| Crystal | Case | Functional | Remark | Result |
|---|---|---|---|---|
| amorphous InGaZnO4 (cooled at 270 K/ps) | Zn atom (neighbours O at 1.99, 2.00, 2.05 and 2.05 Å; nearest metal Zn at 2.94 Å), defect-free, quenched sample 4 | r2SCAN meta-GGA | not checked against measurements; a learned potential made the glass | ΔEB(Zn 1s, initial state) with respect to the pristine-film Zn average 0.02 eV |
| amorphous In-Ga-Zn oxide (In:Ga:Zn = 1:3:6) | Zn atom (bonded to 4 O; 3.11 Å from the defect) at interstitial H (charge +1; as a hydroxyl; nearest metals Zn at 2.5 Å, Zn at 2.5 Å, Zn at 2.5 Å, In at 2.6 Å and Zn at 3.1 Å) | r2SCAN meta-GGA | not checked against measurements; a learned potential made the glass; without the cell's charged background, about 0.2 eV higher per unit of positive charge; with the core hole its sign may differ | ΔEB(Zn 1s, initial state) with respect to the pristine-film Zn average -0.03 eV; defect-induced initial-state shift in the Zn 1s binding energy of the same atom 0.01 eV |
| non-crystalline In–Ga–Zn oxide with [In]:[Ga]:[Zn] = 2:1:1 | Zn atom (with a share of the trapped electrons; neighbours O at 1.94 and 2.07 Å; H at 1.77 Å; nearest metal In at 2.56 Å; 1.47 Å from the defect) at an O vacancy holding one H (charge -1; as H on metal; the missing O was bonded to 2 In and 2 Zn; nearest metals Zn at 1.5 Å, Zn at 2.1 Å, In at 2.5 Å, In at 2.5 Å and In at 2.9 Å) | r2SCAN meta-GGA | not checked against measurements; a learned potential made the glass; it may ionize in a larger cell; metals trap two of the electrons, and in HSE06 such forms are almost never as stable as charge +1; includes a lasting rearrangement of the glass; without the cell's charged background, about 0.2 eV higher per unit of positive charge; with the core hole its sign may differ | ΔEB(Zn 1s, initial state) with respect to the pristine-film Zn average 1.23 eV; defect-induced initial-state shift in the Zn 1s binding energy of the same atom 0.76 eV |
| amorphous Ga-Zn mixed oxide with a molar Ga-to-Zn ratio of 1:5 | Zn atom (bonded to 4 O; to 3 O without the defect; 2.40 Å from the defect) at interstitial H (charge -1; as a hydroxyl; nearest metals Zn at 2.4 Å, Zn at 2.4 Å, Zn at 2.6 Å, Zn at 2.6 Å and Zn at 3.3 Å) | r2SCAN meta-GGA | not checked against measurements; a learned potential made the glass; it may ionize in a larger cell; metals trap two of the electrons, and in HSE06 such forms are almost never as stable as charge +1; includes a lasting rearrangement of the glass; without the cell's charged background, about 0.2 eV higher per unit of positive charge; with the core hole its sign may differ | ΔEB(Zn 1s, initial state) with respect to the pristine-film Zn average -0.42 eV; defect-induced initial-state shift in the Zn 1s binding energy of the same atom -0.96 eV |